According to Boltzmann equation in PET-MAD, on a structure that the potential relaxed and DFT didn't, Y2Ge2O7 (space group Fd-3m) (temperature: 300, grain: 20) has an average κL at 300 K (MLIP, BTE) of 7.88 W/(m K), a lattice thermal conductivity along the most conductive direction at 300 K from the Boltzmann transport equation with a machine-learned potential of 7.88 W/(m K), a lattice contribution to the thermal conductivity at 300 K, minimized over direction (Boltzmann equation, ML interatomic potential) of 7.88 W/(m K), a κph anisotropy ratio (max/min, 300 K, MLFF + BTE) of 1.00, an average isotopically pure lattice thermal conductivity at 300 K (BTE, machine-learning potential) of 7.92 W/(m K) and a mode-averaged relative phonon linewidth ⟨Γ/ω⟩ (MLFF + BTE, 300 K) of 2.0 %.
According to Boltzmann equation in PET-OMAD (on a structure that the potential relaxed and DFT didn't), GaScSe2S (space group No. 31) (temperature: 300) has an average κL at 300 K (MLIP, BTE) of 5.40 W/(m K), a lattice thermal conductivity along the most conductive direction at 300 K from the Boltzmann transport equation with a machine-learned potential of 8.50 W/(m K), a lattice contribution to the thermal conductivity at 300 K, minimized over direction (Boltzmann equation, ML interatomic potential) of 2.70 W/(m K), a κph anisotropy ratio (max/min, 300 K, MLFF + BTE) of 3.16, an average isotopically pure lattice thermal conductivity at 300 K (BTE, machine-learning potential) of 5.50 W/(m K) and a mode-averaged relative phonon linewidth ⟨Γ/ω⟩ (MLFF + BTE, 300 K) of 1.4 %.
According to Boltzmann equation in PET-MAD, on a structure that the potential relaxed and DFT didn't, WTa2Ba4O12 (space group No. 166) (temperature: 300) has an average κL at 300 K (MLIP, BTE) of 3.07 W/(m K), a lattice thermal conductivity along the most conductive direction at 300 K from the Boltzmann transport equation with a machine-learned potential of 3.31 W/(m K), a lattice contribution to the thermal conductivity at 300 K, minimized over direction (Boltzmann equation, ML interatomic potential) of 2.58 W/(m K), a κph anisotropy ratio (max/min, 300 K, MLFF + BTE) of 1.28, an average isotopically pure lattice thermal conductivity at 300 K (BTE, machine-learning potential) of 3.07 W/(m K) and a mode-averaged relative phonon linewidth ⟨Γ/ω⟩ (MLFF + BTE, 300 K) of 2.2 %.
According to Boltzmann equation in PET-MAD, on a structure that the potential relaxed and DFT didn't, BaCa2P2 (space group P-3m1) (temperature: 300) has an average κL at 300 K (MLIP, BTE) of 4.42 W/(m K), a lattice thermal conductivity along the most conductive direction at 300 K from the Boltzmann transport equation with a machine-learned potential of 4.82 W/(m K), a lattice contribution to the thermal conductivity at 300 K, minimized over direction (Boltzmann equation, ML interatomic potential) of 3.63 W/(m K), a κph anisotropy ratio (max/min, 300 K, MLFF + BTE) of 1.33, an average isotopically pure lattice thermal conductivity at 300 K (BTE, machine-learning potential) of 4.45 W/(m K) and a mode-averaged relative phonon linewidth ⟨Γ/ω⟩ (MLFF + BTE, 300 K) of 1.5 %.
According to Boltzmann equation in PET-MAD, on a structure that the potential relaxed and DFT didn't, PtGeO4 (space group No. 10) (temperature: 300) has an average κL at 300 K (MLIP, BTE) of 31.30 W/(m K), a lattice thermal conductivity along the most conductive direction at 300 K from the Boltzmann transport equation with a machine-learned potential of 48.72 W/(m K), a lattice contribution to the thermal conductivity at 300 K, minimized over direction (Boltzmann equation, ML interatomic potential) of 20.72 W/(m K), a κph anisotropy ratio (max/min, 300 K, MLFF + BTE) of 2.35, an average isotopically pure lattice thermal conductivity at 300 K (BTE, machine-learning potential) of 31.90 W/(m K) and a mode-averaged relative phonon linewidth ⟨Γ/ω⟩ (MLFF + BTE, 300 K) of 1.1 %.
According to Boltzmann equation in PET-MAD, on a structure that the potential relaxed and DFT didn't, Ga2GeAs2 (space group No. 8) (temperature: 300, grain: 50) has an average κL at 300 K (MLIP, BTE) of 28.61 W/(m K), a lattice thermal conductivity along the most conductive direction at 300 K from the Boltzmann transport equation with a machine-learned potential of 30.96 W/(m K), a lattice contribution to the thermal conductivity at 300 K, minimized over direction (Boltzmann equation, ML interatomic potential) of 26.31 W/(m K), a κph anisotropy ratio (max/min, 300 K, MLFF + BTE) of 1.18, an average isotopically pure lattice thermal conductivity at 300 K (BTE, machine-learning potential) of 29.43 W/(m K) and a mode-averaged relative phonon linewidth ⟨Γ/ω⟩ (MLFF + BTE, 300 K) of 0.6 %.
At the Boltzmann equation in PET-MAD, on a structure that the potential relaxed and DFT didn't level, Zn2SrAs2 (space group No. 164) (temperature: 300, grain: 50) shows an average κL at 300 K (MLIP, BTE) of 4.71 W/(m K), a lattice thermal conductivity along the most conductive direction at 300 K from the Boltzmann transport equation with a machine-learned potential of 5.23 W/(m K), a lattice contribution to the thermal conductivity at 300 K, minimized over direction (Boltzmann equation, ML interatomic potential) of 3.68 W/(m K), a κph anisotropy ratio (max/min, 300 K, MLFF + BTE) of 1.42, an average isotopically pure lattice thermal conductivity at 300 K (BTE, machine-learning potential) of 4.75 W/(m K) and a mode-averaged relative phonon linewidth ⟨Γ/ω⟩ (MLFF + BTE, 300 K) of 2.4 %.
According to Boltzmann equation in PET-MAD, on a structure that the potential relaxed and DFT didn't, CdMgC2O6 (space group No. 2) (temperature: 300) has an average κL at 300 K (MLIP, BTE) of 2.89 W/(m K), a lattice thermal conductivity along the most conductive direction at 300 K from the Boltzmann transport equation with a machine-learned potential of 3.46 W/(m K), a lattice contribution to the thermal conductivity at 300 K, minimized over direction (Boltzmann equation, ML interatomic potential) of 2.28 W/(m K), a κph anisotropy ratio (max/min, 300 K, MLFF + BTE) of 1.52, an average isotopically pure lattice thermal conductivity at 300 K (BTE, machine-learning potential) of 2.92 W/(m K) and a mode-averaged relative phonon linewidth ⟨Γ/ω⟩ (MLFF + BTE, 300 K) of 2.0 %.